1. Ag2Zn2SiO5 in P21: r²SCAN net spin moment 0.00 μB per atom
2. Er2Fe17H in R-3m: r²SCAN (remark: 4f moments left out) net spin moment 2.17 μB per atom
3. rhombohedral NaInSnSb in R-3m: r2SCAN+rVV10 net spin moment 0.00 μB per atom
4. trigonal MnOs4Ga in P-3m1: r²SCAN net spin moment 0.00 μB per atom
5. tetragonal Y2Cu2O5 in I41/amd: r2SCAN+U net spin moment 0.00 μB per atom
6. tetragonal Ti2Ni2In in P4/mbm: r²SCAN net spin moment 0.00 μB per atom
7. orthorhombic Cu3Sn2O5 in Cmc21: r2SCAN+rVV10 net spin moment 0.00 μB per atom
8. GeSb2Po2Te2 in R-3m: r2SCAN+D4 net spin moment 0.00 μB per atom
9. cubic TiV2O4 in Fd-3m: r2SCAN+U net spin moment 0.00 μB per atom
10. orthorhombic V2O2(AsO4) in P212121: r2SCAN+U (remark: the magnetic order is undecided) net spin moment 0.33 μB per atom
11. orthorhombic NiZr2O5 in Cmcm: r2SCAN+U net spin moment 0.00 μB per atom
12. BaMgZnP2 in Pnma: r²SCAN net spin moment 0.00 μB per atom
13. rhombohedral UZrMo4 in R3m: r²SCAN net spin moment 0.00 μB per atom
14. tetragonal Be4As2Te in P42/nmc: r2SCAN+rVV10 net spin moment 0.00 μB per atom
15. tetragonal Cs2BeO2 in I4/mmm: r²SCAN net spin moment 0.00 μB per atom
16. cubic Fe4Ga3Ge in Im-3m: revTPSS net spin moment 0.18 μB per atom
17. tetragonal PbAuInO5 in P-4c2: r2SCAN+rVV10 net spin moment 0.00 μB per atom
18. hexagonal Ti3AlP4 in P63/mmc: r2SCAN+rVV10 net spin moment 0.00 μB per atom
19. Sc2Mn3Si in P63/mmc: r²SCAN net spin moment 0.47 μB per atom
20. orthorhombic Ru4Si3 in Pnma: r²SCAN net spin moment 0.00 μB per atom
21. monoclinic LaSc3O6 in Pc: r²SCAN net spin moment 0.00 μB per atom
22. PdSi6 in Cm: r²SCAN net spin moment 0.00 μB per atom
23. orthorhombic Gd2Ni2O5 in Pnnm: r2SCAN+U net spin moment 0.00 μB per atom
24. Nb3MnP4 in P-6m2: r2SCAN+rVV10 (remark: the magnetic order is undecided) net spin moment 0.46 μB per atom